Simulation summary

Compound & Space group & System & Theory & Remark & Result \\
\hline
wurtzite AlN & P63mc & Hf on Al's site next to Y on Al's site, charge 0, spin 1/2, about C1 symmetry & HSE & - & net spin on all the Al atoms 0.18 electrons; net spin on all the Hf atoms 0.31 electrons; net spin on all the N atoms 0.29 electrons; net spin on all the Y atoms 0.22 electrons \\
θ-Al2O3 & C2/m & Si on Al's site, charge 0, spin 1/2, on the Al site with 4 O at a mean 1.77 Å, about C1 symmetry & PBEsol on HSE06 geometries & this charge is never the stable one & net spin on all the Al atoms 0.24 electrons; net spin on all the O atoms 0.43 electrons; net spin on all the Si atoms 0.33 electrons \\
ferroelectric orthorhombic HfO2 & - & aluminum substitutional on hafnium paired with a nitrogen substitutional on oxygen (Al_Hf–N_O), charge state +3, total spin 1/2, O site with CN = 3 (avg. O–Hf 2.10 Å), point group ≈ C1 & HSE & the electron may be partly the host's own & net spin on all the Al atoms 0.02 electrons; net spin on all the Hf atoms 0.02 electrons; net spin on all the N atoms 0.58 electrons; net spin on all the O atoms 0.38 electrons \\
zircon (ZrSiO4) & - & aluminum substitutional on silicon paired with the hydrogen interstitial (Al_Si–H_i), q = +1, S = 1/2, approximately C1 symmetry & r²SCAN on HSE06 geometries & - & net spin on all the Al atoms -0.01 electrons; net spin on all the H atoms 0.00 electrons; net spin on all the O atoms 1.04 electrons; net spin on all the Si atoms -0.01 electrons; net spin on all the Zr atoms -0.03 electrons \\
wurtzite GaN & P63mc & Al on Ga's site next to Ca on Ga's site, charge 0, spin 1/2, about C1 symmetry & DD-PBE0 on HSE06 geometries & - & net spin on all the Al atoms 0.00 electrons; net spin on all the Ca atoms 0.04 electrons; net spin on all the Ga atoms -0.02 electrons; net spin on all the N atoms 0.98 electrons \\
tetragonal Hf1 O4 Si1 & I4_1/amd & aluminum substitutional on silicon paired with a lanthanum substitutional on hafnium (Al_Si–La_Hf), q = -1, S = 1/2, approximately C1 symmetry & r²SCAN on HSE06 geometries & - & net spin on all the Al atoms -0.01 electrons; net spin on all the Hf atoms -0.02 electrons; net spin on all the La atoms 0.01 electrons; net spin on all the O atoms 1.02 electrons; net spin on all the Si atoms 0.00 electrons \\